First-principles data

At the rev-vdW-DF2 level, tetragonal Pb2HfTiO6 (P4mm) (remark: doubtful) shows an electron effective mass m* of 1.02 m_0.
At the TASK level, trigonal ZrS2 (P-3m1) (-1.5% biaxial strain in the (0001) plane) shows an electron effective mass m* of 0.56 m_0.
According to r²SCAN+rVV10, MnMg2S3 (I-4m2) has an electron effective mass m* of 0.78 m_0.
According to revPBE, CaZnO2 (P-6m2) has an electron effective mass m* of 0.20 m_0.
According to PBEsol, tetragonal Au8O3S (P-42m) (+0.8% biaxial strain in the (001) plane) has an electron effective mass m* of 0.61 m_0.
According to AM05+U, CoNi2SO6 (R3) has an electron effective mass m* of 0.47 m_0.
According to PBEsol, GaInBN3 (P3m1) has an electron effective mass m* of 0.16 m_0.
At the rSCAN level, B3 AlP (on the lattice of GaP) shows an electron effective mass m* of 0.32 m_0.
According to optB88-vdW, monoclinic Sc5In2N7 (C2/m) has an electron effective mass m* of 0.42 m_0.
At the PBE level, CsLiCdF4 (P4/mmm) shows an electron effective mass m* of 0.58 m_0.
According to r2SCAN, TiSi3O8 (P3m1) (+4.5% biaxial strain in the (10-10) plane, other dimensions held) (remark: doubtful) has an electron effective mass m* of 6.04 m_0.
At the rVV10 level, Al3B4N7 (Cm) (at 4 GPa) shows an electron effective mass m* of 0.58 m_0.
At the PBE+D4 level, orthorhombic GaAl5As6 (Pmm2) (-1.5% biaxial strain in the (001) plane) shows an electron effective mass m* of 0.33 m_0.
At the r2SCAN level, trigonal InBN2 (P3m1) shows an electron effective mass m* of 0.20 m_0.
According to PBEsol+D3, triclinic Ga8SnGeO16 (P-1) (-2% biaxial strain in the (010) plane) has an electron effective mass m* of 0.26 m_0.
At the r²SCAN+D3(BJ) level, monoclinic Ga6PAs5 (Cm) (-1.5% biaxial strain in the (001) plane) shows an electron effective mass m* of 0.06 m_0.
At the LAK level, rhombohedral InAl4P2As3 (R3m) (+2% uniaxial strain along [0001]) shows an electron effective mass m* of 0.36 m_0.
According to vdW-DF-C09, Cs2SiCl2F4 (I4/mmm) (-0.5% biaxial strain in the (110) plane) has an electron effective mass m* of 0.57 m_0.
According to r2SCAN, trigonal MgZn2O3 (P3m1) (on the lattice of CdZn2O3) has an electron effective mass m* of 0.24 m_0.
According to revPBE, tetragonal NaAgClI (P4/mmm) has an electron effective mass m* of 0.37 m_0.
At the PBE level, CdZn5O6 (Cm) (+1.6% biaxial strain in the (100) plane) shows an electron effective mass m* of 0.09 m_0.
According to RPBE, trigonal Pb2ZnSTe2 (P3m1) has an electron effective mass m* of 0.26 m_0.
At the r2SCAN level, monoclinic K6Si2O7 (P21/c) (+4.5% biaxial strain in the (100) plane, other dimensions held) shows an electron effective mass m* of 0.49 m_0.
At the PBE level, monoclinic GaAl2BN4 (Pm) shows an electron effective mass m* of 0.33 m_0.
At the PBE level, Si5GeN8 (Pm) (+1.5% biaxial strain in the (001) plane) shows an electron effective mass m* of 0.45 m_0.
According to r2SCAN, Cd3ZnSe4 (P21) (+1% uniaxial strain along [001]) has an electron effective mass m* of 0.10 m_0.
At the r2SCAN level, tetragonal BaSrTi2O6 (P4/mmm) shows an electron effective mass m* of 0.62 m_0.
According to PBE, monoclinic Pb3Ta2O8 (C2) has an electron effective mass m* of 0.81 m_0.
According to PBE, orthorhombic ordered Zr0.75Ti0.25O2 (Pmm2) (remark: doubtful) has an electron effective mass m* of 2.64 m_0.
According to TASK, cubic PbHfO3 (Pm-3m) has an electron effective mass m* of 0.32 m_0.
At the LDA level, orthorhombic ordered Ge0.75Si0.25O2 (Immm) (-3.6% uniaxial strain along [100], other dimensions held) shows an electron effective mass m* of 0.36 m_0.
At the BLYP level, cubic ordered NaBr0.75Cl0.25 (Pm-3m) (at 2 GPa) shows an electron effective mass m* of 0.34 m_0.